First-principles data

[PBEsol + defect scattering theory] HfSi2 (space group Cmcm) (remark: not checked against measurements): residual resistivity per at.% of excess Si (dilute limit, with Hf vacancy as the compensating defect) = 56.4 μΩ cm
[PBEsol + defect scattering theory] RhSi (space group Pnma) (remark: not checked against measurements; this defect holds the excess only below a site fraction of about 7e-12 at 400 °C; only the initial slope, as a whole at.% may add far less): residual resistivity per at.% of excess Si (dilute limit, with Rh vacancy as the compensating defect) = 179 μΩ cm